Calculated properties

Compound & Space group & Theory & Result \\
\hline
Mg2MnAsO6 & P1 & r2SCAN+U & effective mass of electrons 5.20 m_e \\
Na3Tl3CaI8 & R-3m & r2SCAN+rVV10 & volume per atom 39 Å³/atom \\